## Mo2C [Pbcn], dissolved Ge, rich limits set by the pure elements or spontaneous vacancies, ignoring other compounds
RPBE on r²SCAN geometries results
remark: not checked against measurements
activation energy for interstitial diffusion at equilibrium under Mo-rich conditions, referenced to the most stable site: 3.09 eV
activation energy for interstitial diffusion at equilibrium under C-rich conditions, referenced to the most stable site: 3.36 eV

## amorphous ternary oxide containing indium and zinc in a mole ratio of 2 to 1, O atom (neighbours Zn at 1.94 Å (which has 4 O), Zn at 1.95 Å (4 O), In at 2.08 Å (5 O)), pristine, quenched model 7, 1 eV broadening, energies calibrated against the measured ZnO peak
LAK with a full core hole on r²SCAN geometries results
remark: not checked against measurements; a learned potential made the glass
O K-edge absorption cross section at the 1st of 4 peaks: 1.07 Mb
oxygen K-edge photoabsorption cross section at peak 2 of 4: 0.57 Mb
O K-edge XAS peak height (absolute cross section, 3rd of 4 peaks): 0.62 Mb
peak absorption cross section σ_peak at the oxygen K edge (4th peak out of 4): 0.48 Mb

## InAl3P4 [P-43m], Sr on Al's site, an ordered alloy, with the pure elements as reservoirs
rev-vdW-DF2 with HSE06 band edges results
remark: not converged with the cell's size; not checked against measurements
formation energy for EF in the middle of the band gap: 1.44 eV
equilibrium charge state for a mid-gap Fermi level: -1 e

## isolated Ga adatom on the bare RuAl(110) surface
rev-vdW-DF2 results
minimum adatom–Ru distance at the TS of the lowest-barrier hop: 2.36 angstrom
vertical distance above the clean surface's outermost atom at the saddle of the minimum-barrier hop: 2.36 angstrom
q_Bader at the saddle point of the easiest hop: 0.33 e
magnitude of the adatom's Hirshfeld spin moment at the transition state of the lowest-barrier hop: 0.00 μ_B